{"compound": "rhombohedral Ba2BiSbO6", "space_group": "#148", "system": "ε_biax = -1% in the (0001) plane", "method": "r2SCAN", "lowest optical-branch frequency at the BZ center (negative for an imaginary mode) [cm⁻¹]": -39.93, "mean electronic dielectric constant ε∞": 4.880, "isotropically averaged refractive index n(λ → ∞)": 2.209, "linear birefringence (e-ray index minus o-ray index)": -0.012}
{"compound": "TaCuGe", "space_group": "P63/mmc", "method": "HISS", "lowest optical-branch frequency at the BZ center (negative for an imaginary mode) [cm⁻¹]": 79.45}
{"compound": "tetragonal LiIr2Ge2", "space_group": "#139", "method": "MACE-MPA-0 (machine-learned potential)", "lowest optical-branch frequency at the BZ center (negative for an imaginary mode) [cm⁻¹]": -126.5}
{"compound": "monoclinic AlTaO4", "space_group": "#15", "method": "PBEsol", "lowest optical-branch frequency at the BZ center (negative for an imaginary mode) [cm⁻¹]": 112.0, "mean electronic dielectric constant ε∞": 5.137, "isotropically averaged refractive index n(λ → ∞)": 2.267}
{"compound": "AgAu5Cd2", "space_group": "I4/mmm", "method": "r2SCAN", "lowest optical-branch frequency at the BZ center (negative for an imaginary mode) [cm⁻¹]": 43.99}
{"compound": "orthorhombic B4PAsSb2", "space_group": "#25", "system": "pressure: 6 GPa", "method": "PBEsol", "lowest optical-branch frequency at the BZ center (negative for an imaginary mode) [cm⁻¹]": 107.0, "Tr(κL)/3 at room temperature [W/m-K]": 164.6, "lattice thermal conductivity (κxx + κyy + κzz)/3 at room temperature with one isotope per element [W/m-K]": 193.8}
{"compound": "AgCd2InO4", "space_group": "I-42m", "method": "LDA", "lowest optical-branch frequency at the BZ center (negative for an imaginary mode) [cm⁻¹]": 32.49}
{"compound": "orthorhombic Ga5N4P", "space_group": "#44", "method": "PET-MAD-S 1.6 (machine-learned potential)", "lowest optical-branch frequency at the BZ center (negative for an imaginary mode) [cm⁻¹]": 112.1}
{"compound": "Co3Si", "space_group": "P63/mmc", "system": "-2.4% uniaxial strain along [0001]", "method": "PBEsol", "lowest optical-branch frequency at the BZ center (negative for an imaginary mode) [cm⁻¹]": 38.20}
{"compound": "Zr3TiS8", "space_group": "R-3m", "system": "at 2 GPa", "method": "PET-OMAD-S+D3(BJ) (machine-learned potential)", "lowest optical-branch frequency at the BZ center (negative for an imaginary mode) [cm⁻¹]": 59.20}
{"compound": "Mg2SeTe", "space_group": "P4/mmm", "method": "PET-MAD-S 1.6+D3(BJ) (machine-learned potential)", "lowest optical-branch frequency at the BZ center (negative for an imaginary mode) [cm⁻¹]": -26.65}
{"compound": "orthorhombic ordered In0.5Al0.5P0.5Sb0.5", "space_group": "#25", "method": "r2SCAN", "lowest optical-branch frequency at the BZ center (negative for an imaginary mode) [cm⁻¹]": 35.54}